| crystal | symmetry | system | observed | theory | remark | result |
|---|---|---|---|---|---|---|
| Al1 As2 In7 P3 Sb3 | No. 6 | - | - | vdW-DF-C09 | doubtful: it includes the strain energy of another functional's geometry | heat of formation -0.1 eV per atom |
| tetragonal AgGaS2 | - | - | formation enthalpy -302.8 kJ/mol, or -0.7846 eV/atom (298 K, EMF) | PBE+D3(BJ) | doubtful: it includes the strain energy of another functional's geometry | heat of formation -0.6 eV per atom |
| Ge1 Ni6 Si1 | No. 123 | - | - | GGA-PBEsol | - | lattice parameter a 3.493 Å; cell parameter along the c axis 6.986 Å |
| Al2 Cu1 | No. 164 | - | - | GGA-PBEsol | - | density of states within about 0.4 eV of the Fermi energy 0.265 states/eV per atom |
| K1 Na1 Nb1 O6 Sb1 | No. 216 | - | - | SevenNet-0 (machine-learned potential) | - | heat of formation -2.0 eV per atom |
| Co9 S8 | No. 139 | Zn atom occupying a Co lattice site (7-fold site), 1-in-18 replacement | - | PET-OMat-S (machine-learned potential) | - | substitution energy 0.7 eV |
| Ba2 Cu1 Hg1 O4 | No. 123 | Ag atom occupying a Cu lattice site, 1-in-4 replacement | - | LDA | - | density of states within about 0.4 eV of the Fermi energy 0.113 states/eV per atom |
| Co4 Ga1 Mn2 Si1 | No. 166 | neutral antisite Mn on the Si sublattice, relative to the pure elements, supercell of 32 atoms | - | GGA-PBEsol | - | defect formation enthalpy ΔHf 2.1 eV |